Computed values

* Ca4PdAu2Ag (space group R-3m), (11-20) slab, 7.6 Å thin film: PBEsol work function 2.99 eV
* ScTaCo2Bi2 (space group Pmn2_1): HSE06 (remark: doubtful: it includes the strain energy of another functional's geometry) formation energy -0.20 eV/atom
* SnAg2InBi (space group P3m1): HSE06 (remark: doubtful: it includes the strain energy of another functional's geometry) formation energy 0.06 eV/atom
* Rb2NiCl5 (space group I4mm), (1 0 0) slab, 10.5 Å thin film: r2SCAN+rVV10 largest spin moment on one atom 0.882 μB
* Ta2Nb3VC3 (space group P3m1), Ti dopant on a vanadium site (Ti_V), site fraction 1/4: PBEsol density of states within about 0.4 eV of the Fermi level 0.496 states/eV per atom
* MnFe3Co (space group Cm), (0 1 0) slab, 7.9 Å thin film: PBEsol surface energy 2.88 J/m2
* InAlSe3 (space group R3m), sheet, number of layers: 1: LDA mean electron effective mass 0.17 m_e
* HgGaTeI (space group P3m1), sheet, 3 layers: r2SCAN+rVV10 computed band gap 0.56 eV